DFT results

| crystal | symmetry | system | method | remark | result |
|---|---|---|---|---|---|
| orthorhombic Ag5 Cl2 P1 S4 | Amm2 | +3% uniaxial strain along [001], other dimensions held | PBE+D3 | - | hole mass (harmonic mean over directions) 1.481 m_e |
| monoclinic ordered Hf0.5Zr0.5O2 | Pc | -1.5% biaxial strain in the (001) plane | BLYP | - | hole mass (harmonic mean over directions) 2.012 m_e |
| cubic perovskite cesium cadmium fluoride | - | +2% biaxial strain in the (111) plane | PBEsol | doubtful | hole mass (harmonic mean over directions) 1.040 m_e |
| rhombohedral Al4C3 | R-3m | +3% biaxial strain in the (0001) plane | PBE | - | hole mass (harmonic mean over directions) 0.674 m_e; energy relative to the unstrained cell 25.17 meV/atom; mean in-plane stress, positive in tension 10.88 GPa |
| hexagonal carbon dioxide (CO2) | P6222 | - | mBJ | doubtful | hole mass (harmonic mean over directions) 2.401 m_e |
| NaLaS2 | R-3m | - | PBEsol | - | hole mass (harmonic mean over directions) 1.457 m_e |
| rhombohedral Cd1 Ge1 Mg1 O6 Si1 | R3 | +1.5% biaxial strain in the (0001) plane | mBJ | - | hole mass (harmonic mean over directions) 2.333 m_e |
| monoclinic Ga1 N6 Sc5 | P2/m | - | PBEsol | doubtful: the gap is so narrow that the bands may be inverted | hole mass (harmonic mean over directions) 0.357 m_e |
| cubic Br3 Cu6 N1 | Fm-3m | - | PBEsol | doubtful: the gap is so narrow that the bands may be inverted | hole mass (harmonic mean over directions) 0.595 m_e |
| tetragonal magnesium metatitanate (MgTiO3) | I4/mcm | - | LDA | doubtful | hole mass (harmonic mean over directions) 0.622 m_e |
| Cu3In2AlO6 | C2/m | at 12 GPa | PBE | doubtful | hole mass (harmonic mean over directions) 2.426 m_e |
| InGa3P2As2 | Pmm2 | +1% biaxial strain in the (001) plane | PBEsol | - | hole mass (harmonic mean over directions) 0.105 m_e; energy relative to the unstrained cell 1.453 meV/atom; mean in-plane stress, positive in tension 1.085 GPa |
| trigonal ordered AlSe0.75S0.25 | P3m1 | +3% biaxial strain in the (0001) plane | r2SCAN | - | hole mass (harmonic mean over directions) 0.467 m_e |
| tetragonal Ga1 Na1 Te2 | I4/mcm | at 1 GPa | r2SCAN | - | hole mass (harmonic mean over directions) 0.479 m_e |
| KNaPt4Se3S3 | Cm | +1.6% biaxial strain in the (001) plane | PBE | doubtful | hole mass (harmonic mean over directions) 1.218 m_e |
| monoclinic Al1 Ca1 N2 Tl1 | Cm | - | PBEsol | doubtful | hole mass (harmonic mean over directions) 1.508 m_e |
| monoclinic Br3 K4 P3 | Cm | - | rev-vdW-DF2 | doubtful | hole mass (harmonic mean over directions) 1.888 m_e |
| monoclinic Cd1 Mg1 O8 W2 | P2 | +1.2% uniaxial strain along [001] | r2SCAN | doubtful | hole mass (harmonic mean over directions) 2.289 m_e |
| hexagonal Li1 Mg1 P1 | P-62m | - | PBE | - | hole mass (harmonic mean over directions) 0.331 m_e; shear modulus (Hill average) 43.48 GPa; Young's modulus (Hill average) 104.8 GPa; elastic constant C11 122.6 GPa; elastic constant C12 26.46 GPa |
| tetragonal Bi1 Cr4 Li1 O8 | I-4m2 | - | PBEsol | doubtful | hole mass (harmonic mean over directions) 1.974 m_e |
| tetragonal Al1 N2 Y1 | P4/mmm | - | PBEsol | - | hole mass (harmonic mean over directions) 0.222 m_e; shear modulus (Hill average) 140.0 GPa; Young's modulus (Hill average) 335.8 GPa; elastic constant C11 376.9 GPa; elastic constant C12 76.32 GPa |
| zinc-blende boron arsenide | - | +3.38% shear strain between [110] and [001] | GFN1-xTB (tight binding) | - | hole mass (harmonic mean over directions) 0.220 m_e; energy relative to the unstrained cell 7.162 meV/atom; shear stress 5.195 GPa |
| GaAl5P6 | Cm | - | GLLB-SC | - | hole mass (harmonic mean over directions) 0.364 m_e |
| tetragonal ordered Mg0.6Zn0.4Se | I4/mmm | at 20 GPa | r²SCAN+rVV10 | - | hole mass (harmonic mean over directions) 0.386 m_e |
| tetragonal Ba2 O6 Sn1 Ti1 | P4/mmm | - | PBEsol | doubtful | hole mass (harmonic mean over directions) 1.082 m_e |
| cubic cesium strontium iodide (CsSrI3) | Pm-3m | - | PBEsol | doubtful | hole mass (harmonic mean over directions) 1.282 m_e |
| rhombohedral aluminium oxide (Al2O3) | R-3 | - | PBEsol | - | hole mass (harmonic mean over directions) 1.991 m_e |
| ordered Sn0.5Ge0.5Se | - | 2D slab | GLLB-SC | - | hole mass (harmonic mean over directions) 0.373 m_e |
| tetragonal aluminium niobate (AlNbO4) | P-4m2 | - | PBEsol | doubtful | hole mass (harmonic mean over directions) 1.027 m_e |
| monoclinic Al2 Ga3 In1 N6 | Cm | +1.5% biaxial strain in the (001) plane | LDA | - | hole mass (harmonic mean over directions) 0.683 m_e; energy relative to the unstrained cell 5.244 meV/atom; mean in-plane stress, positive in tension 4.963 GPa |
| tetragonal ordered Hf0.75Zr0.25O2 | I-42m | +2% uniaxial strain along [001] | PBEsol | doubtful | hole mass (harmonic mean over directions) 1.206 m_e |
| monoclinic C1 O4 Sn1 | P21 | - | LDA | doubtful | hole mass (harmonic mean over directions) 4.118 m_e |